Calculated properties

pyrophanite (MnTiO₃) by Boltzmann equation in the hybrid HSE06 (remark: without scattering by spins) → maximum-to-minimum directional phonon thermal conductivity ratio at 300 K from HSE06 1.18, lowest principal lattice thermal conductivity κ_lat at T = 300 K with the HSE06 hybrid functional 6.32 W m-1 K-1, average κ_L at 300 K (HSE06, BTE) 7.06 W m-1 K-1
V₄O₇F₅ (space group P1, triclinic) by Boltzmann equation in the hybrid HSE06 (remark: without scattering by spins) → maximum-to-minimum directional phonon thermal conductivity ratio at 300 K from HSE06 1.45, lowest principal lattice thermal conductivity κ_lat at T = 300 K with the HSE06 hybrid functional 2.19 W m-1 K-1, average κ_L at 300 K (HSE06, BTE) 2.76 W m-1 K-1
NaGdCu2F8 (space group I422) by Boltzmann equation in the hybrid HSE06 (remark: without scattering by spins) → maximum-to-minimum directional phonon thermal conductivity ratio at 300 K from HSE06 1.31, lowest principal lattice thermal conductivity κ_lat at T = 300 K with the HSE06 hybrid functional 1.63 W m-1 K-1, average κ_L at 300 K (HSE06, BTE) 1.80 W m-1 K-1
Mn₃Ga₂O₈ (space group C2/m, monoclinic) by Boltzmann equation in the hybrid HSE06 (remark: without scattering by spins) → maximum-to-minimum directional phonon thermal conductivity ratio at 300 K from HSE06 2.34, lowest principal lattice thermal conductivity κ_lat at T = 300 K with the HSE06 hybrid functional 6.24 W m-1 K-1, average κ_L at 300 K (HSE06, BTE) 10.51 W m-1 K-1